First-principles data

PBE gives cubic Sc-La-Cr-Ga compound ScLaCrGa6 [F-43m, No. 216] (using the SmLaCrGa6 cell parameters) a density of states within about 0.2 eV of the Fermi energy of 0.476 states/eV per atom, a spin polarization P close to the Fermi level of 26.03 % and a maximum local spin moment of 2.314 μ_B.